SnCuAg₂ (Pmn2₁), -3.6% biaxial strain in the (001) plane by TPSS → electronic DOS in a window of about ±0.2 eV centered on the Fermi energy 0.254 states/eV per atom
Nb₄HfC₂N₃ (R3m), at 16 GPa by GGA-PBE → electronic DOS in a window of about ±0.2 eV centered on the Fermi energy 0.308 states/eV per atom
tetragonal Nb₄N₃, +2% biaxial strain in the (001) plane by PW91 → electronic DOS in a window of about ±0.2 eV centered on the Fermi energy 0.421 states/eV per atom
ReMoP₂ (P-3m1), on the lattice of MoHfP2 by GGA-PBE → electronic DOS in a window of about ±0.2 eV centered on the Fermi energy 0.684 states/eV per atom
HfW (Pm-3m) by GGA-PBE → electronic DOS in a window of about ±0.2 eV centered on the Fermi energy 1.567 states/eV per atom, Fermi velocity averaged over the Fermi surface 5.008 10⁵ m/s
Mn₂Mg₂N (P4/mmm) by GGA-PBE (remark: not the ground state) → electronic DOS in a window of about ±0.2 eV centered on the Fermi energy 0.605 states/eV per atom, spin polarization near E_F -19.80 %, max. atomic spin moment m_s 3.603 Bohr magnetons
In₃PdNi₂ (Cmmm) by WC → electronic DOS in a window of about ±0.2 eV centered on the Fermi energy 0.507 states/eV per atom
PdAu₄Ag (P-6m2), at 6 GPa by GGA-PBEsol (remark: doubtful) → electronic DOS in a window of about ±0.2 eV centered on the Fermi energy 0.332 states/eV per atom